{"formula": "monoclinic In2Ga4PAs5", "sg": "Cm", "case": "neutral In vacancy defect (next to 2 As and 2 P), 36-atom supercell", "xc": "hybrid DFT (HSE06)", "calculated widest gap in the density of states around EF [eV]": 0.996, "calculated gap between the highest occupied and lowest unoccupied levels [eV]": 0.000}
{"formula": "tetragonal Pb2HfRuO6", "sg": "I4/m", "case": "neutral O vacancy defect (site 2 of 2), 30-atom supercell", "xc": "DFT (PBEsol)", "DOS near EF (about ±0.4 eV) [states/eV per atom]": 0.365, "electron spin polarization in an energy window around EF [%]": -62.39, "net spin magnetization integrated over the cell [μ_B]": 6, "highest spin moment of any atom [μ_B]": 1.358}